Simulation summary

With DFT (r2SCAN), we obtain for antipolar orthorhombic (Pbca) Hf0.5Zr0.5O2 with Sc on 6.25% of the cation sites, compensating vacancies on 1.56% of the O sites and uncompensated vacancies on 3.12% of the O sites (stress-free, one quasi-random Hf15Zr15Sc2O61 cell) (remark: not checked against measurements) a smallest pseudocubic lattice constant of 5.033 Å, a length of the middle pseudocubic axis of 5.068 Å and a long-axis lattice parameter of the pseudocubic cell of 5.240 Å.
Calculations on B on Si's site next to interstitial Co in diamond cubic Si in Fd-3m (charge 0, spin 1, about C3v symmetry, nucleus: Si with 4 Si at 2.35 to 2.36 Å, 4.54 Å from the atom with the most spin, mean of 3 alike) with hybrid DFT (HSE06) yield a Voronoi spin population of the atom of 0.005 electrons, a local s-channel spin population (PAW-sphere projection) of 0.001 electrons and a p-orbital spin population in the atom's PAW sphere of 0.002 electrons.
Calculations on the Mg-Cl pair (Mg on Cu's site and Cl on Cu's site) in copper (Cu) in No. 225 (2.51 Å pair in a 108-site cell, parent sites 2.53 Å apart, 4 host atoms common to both first shells) with DFT (r2SCAN) yield a nearest Cl–Cu separation of 2.56 Å and an off-center displacement of Cl of 0.06 Å.
With PBEsol on HSE06 geometries, we obtain for O-site Cl in m-zirconia (charge +2, spin 1/2, on the O site with 3 Zr at a mean 2.09 Å, about C1 symmetry, nucleus: O with 3 Zr at 2.15 to 2.33 Å and 1 Cl at 2.40 Å, with the most spin) (remark: this charge is never the stable one) a ¹⁷O isotropic hyperfine coupling constant of -23.8 MHz, an electron–nuclear dipolar coupling constant T for ¹⁷O (A∥ = A_iso + 2T) of -82.1 MHz, an eQV_zz/h at the ¹⁷O nucleus of -8.33 MHz and a Voronoi spin population of the atom of 0.534 electrons.
With RPBE ΔSCF on r2SCAN+rVV10 geometries, we obtain for a Cl atom (bonded to Al and 2 Ru of the surface) of reacted MoCl5 (split into Cl4Mo (on Al and Ru) and Cl (on Al and Ru)) on bare RuAl(110) (coverage 1.00 per nm²) (remark: not checked against measurements; other products may be lower) a BE(Cl 2p3/2) + Φ(adsorbate-free surface) − BE(Cl 2p3/2, Cl bonded to H in HCl gas) of -3.82 eV.
Calculations on Si-doped InAs (F-43m, 5.6×10²⁰ cm⁻³, 3.12% of In sites substituted) (neutral dopant repeated periodically, cell clamped at the dopant-free r2SCAN+rVV10 lattice, SO coupling ignored) with LAK on r2SCAN geometries (remark: the same calculation in HSE06 missed its lab check; the sampled k-points may miss some valleys) yield an optical bandgap increase of the undoped host with as many excess electrons in a homogeneous neutralizing background of 1.282 eV, an optical effective mass of the undoped host with the same number of electrons added in a jellium background of 0.251 mₑ and an intraband plasma frequency of the pure host at equal electron doping with a homogeneous neutralizing background of 1.75 eV.
Calculations on BaMg2 in No. 194 (r2SCAN lattice parameters and atomic positions) with DFT (r2SCAN) yield a G/A (ballistic) across (0001) of 0.180 ×10¹⁵ S/m², a G/A (ballistic) across (10-10) of 0.367 ×10¹⁵ S/m², a G/A (ballistic) across (11-20) of 0.376 ×10¹⁵ S/m² and a G/A (ballistic) across (10-11) of 0.340 ×10¹⁵ S/m².
Calculations on SiClI* ⟶ SiCl* + I* at the Si-terminated (011) facet of RhSi (MnP structure type, lattice constants b < a < c) with harmonic transition-state theory on optB88-vdW//rev-vdW-DF2 (remark: the same calculation in rev-vdW-DF2 missed its lab check on barriers) yield a decadic logarithm of the forward rate coefficient in s⁻¹ at 200 °C of 9.1, a decadic logarithm of the forward rate coefficient in s⁻¹ at 300 °C of 9.7, a decadic logarithm of the forward rate coefficient in s⁻¹ at 400 °C of 10.2 and a lg(k_rev/s⁻¹) at 300 °C, site-normalised, unit coverages of 9.8.
With ωB97M-V//r2SCAN+rVV10, we obtain for the reaction Ru(tmm)(CO)3 → Ru(tmm)(CO)2* + CO (Ru(tmm)(CO)3 = tricarbonyl(trimethylenemethane)ruthenium) at a full inhibitor layer of benzotriazole (bound by benzotriazole + OH* → C6H4N3* + H2O; 2.1 per nm²), less one molecule per cell, on amorphous SiO2 with 4.1 OH per nm² (1.45 nm² cell) (remark: not checked against measurements; a lower path may exist; from a constrained structure, not a true saddle; one patch of a glass that a learned potential made; the reference layer relaxed to a lower form; the slab has a lower form) an energy of the transition state with respect to the separated reactants of 1.26 eV, an activation barrier relative to the adsorbed state of 2.05 eV and a ΔETS, inhibited minus uninhibited surface, each at its best site of 0.42 eV.
Calculations on a single Cu_Si defect 1.5 Å beneath the Si-terminated CoSi2(111) surface (Cu moves off-site on relaxation) with rev-vdW-DF2 (remark: this method missed its lab check on pure metals; the thin clean slab is slightly more stable with its upper planes slid) yield a substitutional formation energy E_form (Cu supplied by solid copper, Si removed to solid silicon) of 1.17 eV and a segregation energy E_seg with respect to the same type of site at a depth of 6.1 Å (negative if this site is favoured) of -0.06 eV.
Calculations on the reaction Al(EtCp)I2* → Al(EtCp)I* + I* on Al/Co-terminated CoAl(110) with rev-vdW-DF2 (remark: the barrier may be far too high, as the path may not begin at the reactant's lowest pose) yield an Al-I separation at the saddle point for the dissociating bond of 3.52 Å, an imaginary frequency of the transition state (magnitude, rigid slab) of 27 cm^-1, a net atomic Bader charges summed over the adsorbate in the transition state of -0.70 e and a ΔE_ZPE‡ for the forward reaction of -0.01 eV.
With DFT (r2SCAN), we obtain for H interstitial in amorphous Ga2O3 (independent structural model 3 with 180 atoms) (remark: a learned potential made the glass; the activation energy is too high, to judge by measurements) a macroscopic migration barrier, highest saddle on the easiest long-range path minus deepest-site energy, q = +1 of 1.33 eV.
Calculations on Br2 adsorbed on bare cubic TaN(100), distorted (coverage 0.65 per nm², reacted: split into 2 × Br (on Ta), 1 Br-Br bond opened) with r2SCAN+rVV10 (remark: this method missed its lab check; the thin slab distorts; the surface is metastable, as it has a lower form) yield an adsorption energy of the reacted state relative to the gas-phase molecule (negative if exothermic) of -5.74 eV.
Calculations on an O atom (bonded to 3 In and 1 Ga; 3.16 Å from the defect) at interstitial H (charge +1; as a hydroxyl; nearest metals Ga at 2.5 Å, Ga at 2.6 Å, In at 2.6 Å, Ga at 2.9 Å and Zn at 3.1 Å) in amorphous InGaZnO4 with DFT (r2SCAN) (remark: not checked against measurements; a learned potential made the glass; without the cell's charged background, about 0.2 eV higher per unit of positive charge; with the core hole its sign may differ) yield an O 1s XPS binding energy shift (initial-state approximation) referenced to the mean of all O sites in the defect-free film of 0.08 eV and a defect-induced initial-state shift in the O 1s binding energy of the same atom of 0.15 eV.
Calculations on lone Ca atom on a substrate-free pristine InSe single layer (at the transition state for crossing the sheet) with r2SCAN+rVV10 yield a deformation energy of the sheet of 2.42 eV.
With r2SCAN ΔSCF on r2SCAN+rVV10 geometries, we obtain for a surface Hf atom (bonded to 6 O, and to N of the adsorbate; 3.2 Å below the adsorbate-free surface's top heavy atom) beside intact adsorbed SiMe2(NMe2)2 on amorphous HfO2 with 6.7 OH per nm² (coverage 0.84 per nm²) (remark: its lab check passed, but had no case like this; one small patch, and a learned potential made the glass; its calibration, in a metal, may not carry over; less sure for a transition metal in a compound) a binding energy Eb of the hafnium 4f7/2 level with respect to the vacuum level of the surface without adsorbates (calibrated to one measured line) of 20.80 eV.
Calculations on As hopping between interstitial positions in HZO (HfZrO4) in No. 7 (an ordered alloy, path: the lowest for long-range travel along one line, charge -1) with DFT (r2SCAN) (remark: a rival form or path lies close; not checked against measurements) yield a migration energy Em at ΔV/V0 = -1.5% (hydrostatic) of 0.576 eV, a migration energy Em at ΔV/V0 = +1.5% (hydrostatic) of 0.695 eV, a diffusion barrier under uniaxial [100] loading, strain -1% of 0.643 eV and a diffusion barrier under uniaxial [100] loading, strain +1% of 0.635 eV.
Calculations on HF adsorbed on bare GaN(10-10) (coverage 1.01 per nm², reacted: split into F (on Ga) and H (on N), 1 F-H bond opened) with HSE06-D3//r2SCAN+rVV10 (remark: not checked against measurements) yield an adsorption energy of the reacted state relative to the gas-phase molecule (negative if exothermic) of -2.75 eV.
With PBEsol (partly with r2SCAN force constants) + T-matrix and Boltzmann transport, we obtain for an interstitial Al atom in gallium arsenide (GaAs) (net charge +3 per defect, number density 1 x 10^20/cm^3, scattering by free charge carriers excluded) (remark: the same calculation in r2SCAN missed its lab check on dopants that give free carriers; the defect's scattering is probably a little low) a 300 K lattice thermal conductivity with phonon MFPs boundary-limited to 20 nm of 4.32 W/(m·K), a 300 K lattice thermal conductivity with phonon MFPs boundary-limited to 100 nm of 8.02 W/(m·K) and a 300 K lattice thermal conductivity with phonon MFPs boundary-limited to 1000 nm of 14.7 W/(m·K).
With PBE0-D3(BJ)//ωB97X-D3(BJ), we obtain for the gas-phase dissociative electron attachment e⁻ + Zn(NEt2)2 → Zn(NEt2) + NEt2⁻ (remark: not checked against measurements) an Eth (thermochemical, 0 K) of 2.42 eV.
Calculations on polar o-phase HfO2 with Ce replacing 6.25% of the cations plane by plane, in adjacent cation planes normal to its b axis (Hf30Ce2O64 cell relaxed to zero stress, spatially uniform P reversal passing through the tetragonal configuration) with DFT-PBEsol (remark: not checked against measurements) yield a barrier height for polarization switching of 67.4 meV per formula unit, an energy difference between the reversed and initial states at fixed dopant positions of -0.1 meV per formula unit and a Ps = ΔP/2 along the c axis of 52.0 μC cm⁻².
Calculations on the metal atom (of those within 4 Å) whose 1s level changes most at interstitial H (charge +1) in a-InGaZnO (In:Ga:Zn = 1:1:4) with DFT (r2SCAN) (remark: such values missed their lab check, which had only other elements; a learned potential made the glass; most sites include a lasting rearrangement of the glass) yield a site-averaged magnitude of C_Q for ¹¹⁵In (4 sites with In in that position) of 273 MHz, a ¹¹⁵In quadrupole coupling e²qQ/h (C_Q), smallest magnitude among 4 sites occupied by In of 218 MHz, an upper end of the range of ¹¹⁵In C_Q magnitudes at 4 indium sites of 361 MHz and a variability (1 SD) in the magnitude of the ¹¹⁵In QCC (C_Q) across 4 In-occupied sites of 64 MHz.
Calculations on an O vacancy with added F near the interface of amorphous Al2O3 on amorphous InGaZn4O7 (6.4 Å into the amorphous InGaZn4O7 from interface 1) with HISS (remark: one site in one model; a lower structure may be missing; not checked against measurements) yield a dissociation energy for release of a free F atom, EF = E_VBM of a-InGaZn4O7 of 2.78 eV and an energy required to remove the F atom to a free atom, with the Fermi level at midgap of amorphous InGaZn4O7 of 4.48 eV.
Calculations on polar orthorhombic (Pca21) ZrO2 with Ti on 12.5% of the cation sites (stress-free, one quasi-random Zr28Ti4O64 cell, lowest unconstrained path found for polarization reversal in 32 formula units) with HSE06 on r2SCAN+rVV10 geometries yield a calculated energy gap (at the transition state) of 4.95 eV.
With HSE06-D3(BJ)//r2SCAN+rVV10, we obtain for the reaction O-H* + Si(nPr)Cl3 → O-Si(nPr)Cl2* + HCl (first ligand exchange) on (0001)-oriented α-Al2O3 with a hydroxylated surface, 15.3 bridge-bonded OH per nm² (A = 1.37 nm² per surface cell) (remark: r2SCAN+rVV10 missed its lab check on barriers) an Ea from the adsorbed state of 1.12 eV, an ETS − E(separated reactants) of 0.28 eV, a reverse barrier from an intermediate of 1.27 eV and an overall energy barrier including desorption (largest rise from any state to a later one) of 1.12 eV.
Calculations on the reaction RuCl2(CO)3* → RuCl2(CO)2* + CO* on Ru/Si-terminated CsCl-type RuSi(110) with RPBE//rev-vdW-DF2 yield an ETS − EIS, with the adsorbed reactant as initial state of 0.35 eV and an apparent activation energy relative to the gas-phase reactant of -0.83 eV.
Calculations on a short-circuited TiN(111)/Hf0.5Zr0.5O2(001)/TiN(111) capacitor with a polar Pca2_1 film and Ti-terminated electrodes (8 cation planes thick, ordered alloy, rock-salt TiN strained to fit the film, abrupt single-domain model, polarization counted from cubic fluorite, with 1/2 O removed for each outermost cation at its top interface, polarized away from the top interface) with TASK on r2SCAN+rVV10 geometries (remark: not checked against measurements; the film became distorted at an interface) yield an electric field in the film perpendicular to the interfaces (positive in the polarisation direction) of -3.6 MV/cm.
Calculations on a Zn atom (bonded to 4 O; 3.60 Å from the defect) at interstitial H (charge -1; as H on metal; nearest metals Zn at 1.6 Å, Zn at 1.6 Å, In at 2.7 Å, Zn at 3.1 Å and Zn at 3.2 Å) in a-InGaZnO (In:Ga:Zn = 1:3:6) with HSE06 on r2SCAN geometries (remark: such values missed their lab check; a learned potential made the glass; usually not the lowest form at this charge; includes a lasting rearrangement of the glass) yield a QCC C_Q for Zn-67 of -18.2 MHz.
Calculations on wurtzite Al0.75Sc0.25N co-doped with Mg (2.08% of cation sites) and Si (2.08% of cation sites) (σ = 0, single SQS configuration, Al34Sc12SiMgN48) with DFT-PBEsol yield an ε11^S (static, ⊥ c) of 9.62 and an ε33^S (static) of 12.75.
With r2SCAN+SOC + Boltzmann transport with a constant relaxation time, we obtain for LuRu2Si2 in I4/mmm (r2SCAN structure) (remark: the same calculation in r2SCAN missed its lab check on Hall coefficients for a constant mean free path) a weak-field ordinary Hall coefficient at 295 K with the magnetic field along the a axis of 2.11 ×10⁻¹⁰ m³/C, a RH (ordinary, B → 0, B ∥ c, T = 295 K, negative if electron-like) of 0.737 ×10⁻¹⁰ m³/C and a direction-averaged ordinary low-field Hall coefficient RH at 295 K (negative for electrons) of 1.65 ×10⁻¹⁰ m³/C.
Calculations on Si-site Cu in 4H-silicon carbide (4H polytype, charge -1, spin 1, on the hexagonal site of Si, about C3v symmetry, nucleus: Cu with 4 C at 2.00 to 2.03 Å, part of the defect and with the most spin) with PBEsol on HSE06 geometries (remark: not checked against measurements; not fully relaxed) yield an e²Qq/h for ⁶³Cu of 64.2 MHz.
With r2SCAN+rVV10//rev-vdW-DF2, we obtain for adsorbed CH2C(CH)N on Mo(111) (remark: the same calculation in rev-vdW-DF2 missed its lab check) a formation energy w.r.t. CH4(g) + NH3(g) + H2(g) of 2.13 eV.